Simulation summary

AlBrCl2* on Al/Sc-terminated Al3Sc(111) by r2SCAN+rVV10//rev-vdW-DF2 (remark: the same calculation in rev-vdW-DF2 missed its lab check) → adsorption energy (negative if bound) -2.01 eV, formation energy (against Al(s), HBr(g), HCl(g) and H2(g)) -5.14 eV
B2H6 adsorbed on bare anatase TiO2(101), coverage 0.86 per nm², intact by rev-vdW-DF2//r2SCAN+rVV10 (remark: not checked against measurements) → adsorption energy (negative if bound) -0.37 eV
CH3CCC(CH3)O/Mo(110) by r2SCAN+rVV10//rev-vdW-DF2 (remark: the same calculation in rev-vdW-DF2 missed its lab check) → adsorption energy (negative if bound) -5.38 eV, formation energy (against CH4(g), H2O(g) and H2(g)) 2.92 eV
CH3 adsorbed on CH-precovered Ir(111) with 7.8 CH per nm², cell cross-section 1.03 nm^2 by rev-vdW-DF2 (remark: this method missed its lab check on clean surfaces) → adsorption energy (negative if bound) -2.01 eV, change in adsorption energy from the clean surface (positive if weaker) 0.21 eV
atomic H adsorbed on 4H-SiC(0001), with one OH on each top Si atom, coverage of 1.02 nm⁻² by rev-vdW-DF2//r2SCAN+rVV10 (remark: not checked against measurements; an idealized termination) → adsorption energy (negative if bound) -0.06 eV, adsorption energy (against half a free H2 molecule) 2.37 eV
SiH2(NHtBu)2 adsorbed on TiN(111), with a full layer of NH in the places of the next N, coverage 0.68 per nm², intact by r2SCAN+rVV10 (remark: not checked against measurements; an idealized termination) → adsorption energy (negative if bound) -0.87 eV
BH3 adsorbed on Ru(0001), with a full layer of H in fcc hollows, coverage 0.99 per nm², intact by RPBE (remark: not checked against measurements; counts from the monomer, though the vapour can be largely dimers; a bond of the surface opens) → adsorption energy (negative if bound) -1.02 eV
N2O adsorbed on Rh(111) by r2SCAN+rVV10//rev-vdW-DF2 (remark: the same calculation in rev-vdW-DF2 missed its lab check; the slab's lower magnetic state isn't used) → adsorption energy (negative if bound) -0.79 eV, formation energy (against NH3(g), H2O(g) and H2(g)) 4.09 eV
EtOH adsorbed on bare cubic TaN(100), distorted, non-dissociative adsorption, θ = 0.65 nm⁻² by rev-vdW-DF2 (remark: the same calculation in r2SCAN+rVV10 missed its lab check; the thin slab distorts; the surface is metastable, as it has a lower form) → adsorption energy (negative if bound) -1.10 eV
SiMe3(OMe) adsorbed on Si(100)-(2×1), with one Cl on each dimer atom, non-dissociative adsorption, θ = 0.85 nm⁻² by rev-vdW-DF2//r2SCAN+rVV10 (remark: not checked against measurements) → adsorption energy (negative if bound) -0.33 eV
ZrCl4 adsorbed on α-cristobalite SiO2(101) with 2.4 OSiMe3 and 2.4 OH per nm², coverage 0.61 per nm², intact by r2SCAN+rVV10 (remark: not checked against measurements; distant slab atoms move, so it may depend on the cell's size; one of several forms of this termination) → adsorption energy (negative if bound) -0.99 eV
Al(CH3CH(CH2)CH3)F2 adspecies on the (110) surface of Al/Ni-terminated NiAl by rev-vdW-DF2 (remark: this method missed its lab check) → adsorption energy (negative if bound) -1.90 eV, formation energy (against Al(s), CH4(g), HF(g) and H2(g)) -2.03 eV
iPrOH adsorbed on bare RuO2(110), non-dissociative adsorption, θ = 0.85 nm⁻² by rev-vdW-DF2 (remark: the same calculation in r2SCAN+rVV10 missed its lab check) → adsorption energy (negative if bound) -1.74 eV
atomic Cl on the (0001) face of β-Si3N4 with 6.0 NH2 and 6.0 NH per nm², coverage of 0.67 nm⁻² by r2SCAN+rVV10 (remark: not checked against measurements; a self-trapped state could be lower; the gap nearly closes, so it's sensitive to the cell and method) → adsorption energy (negative if bound) -1.44 eV, adsorption energy (against half a free Cl2 molecule) -0.13 eV
H2O on hydroxylated β-Ga2O3(010) (5.8 terminal and 5.8 bridging OH per nm²), non-dissociative adsorption, θ = 0.73 nm⁻² by RPA@PBEsol//r2SCAN+rVV10 (remark: not checked against measurements) → adsorption energy (negative if bound) -0.73 eV
CH3F/W(110) by r2SCAN+rVV10//rev-vdW-DF2 (remark: the same calculation in rev-vdW-DF2 missed its lab check) → adsorption energy (negative if bound) -0.47 eV, formation energy (against CH4(g), HF(g) and H2(g)) 0.73 eV
ZrCl4 adsorbate on a hydroxylated monoclinic HfO2(-111) surface with terminal and bridging OH coverages of 2.3 and 2.3 per nm², respectively, non-dissociative adsorption, θ = 0.76 nm⁻² by ωB97M-V//r2SCAN+rVV10 (remark: not checked against measurements; at best metastable, as a reacted form is lower in r2SCAN+rVV10; a bond of the surface opens) → adsorption energy (negative if bound) -3.22 eV
cyclohexene adsorbed on hydroxylated α-Al2O3(0001), with 15.3 bridging OH per nm², non-dissociative adsorption, θ = 0.73 nm⁻² by RPBE-D3//r2SCAN+rVV10 (remark: not checked against measurements) → adsorption energy (negative if bound) -0.63 eV
atomic O adsorbed on bare Ti(0001), coverage 0.84 per nm² by vdW-DF2 (remark: the same calculation in r2SCAN+rVV10 missed its lab check) → adsorption energy (negative if bound) -8.77 eV, adsorption energy (against half a free O2 molecule) -6.08 eV
CH3C(O)CHCO/Cu(111) by rev-vdW-DF2 (remark: this method missed its lab check) → adsorption energy (negative if bound) -0.96 eV, formation energy (against CH4(g), H2O(g) and H2(g)) 5.36 eV
Cu(acac)2 adsorbed on Al-terminated θ-CuAl2(001) precovered with 1.6 acac per nm², 1.83 nm² cell, acac: acetylacetonate by rev-vdW-DF2 (remark: this method missed its lab check on clean surfaces; the surface itself rearranges; the layer rearranges into a higher form than its reference, and a lower one may exist; it may split as it lands) → adsorption energy (negative if bound) -4.10 eV
octafluorocyclobutane adsorbed on bare Si0.5Ge0.5(100), with buckled dimers (p(2×2)), non-dissociative adsorption, θ = 0.82 nm⁻² by HSE06-D3//r2SCAN+rVV10 (remark: the same calculation in r2SCAN+rVV10 missed its lab check; one random arrangement of the alloy) → adsorption energy (negative if bound) -0.35 eV
CO on CsCl-type RuSi(110) terminated by both Ru and Si by r2SCAN+rVV10//rev-vdW-DF2 (remark: the same calculation in rev-vdW-DF2 missed its lab check) → adsorption energy (negative if bound) -1.87 eV, formation energy (against CH4(g), H2O(g) and H2(g)) 1.20 eV
atomic H on GaN(0001) with a 3:1 mix of OH and H2O on the top-layer Ga atoms, coverage of 0.95 nm⁻² by RPBE-D3//r2SCAN+rVV10 (remark: not checked against measurements; a self-trapped state could be lower; the gap nearly closes, so it's sensitive to the cell and method; distant slab atoms move, so it may depend on the cell's size; the slab has an unscreened polarization field; the surface is metastable, as it has a lower form) → adsorption energy (negative if bound) -1.61 eV, adsorption energy (against half a free H2 molecule) 0.68 eV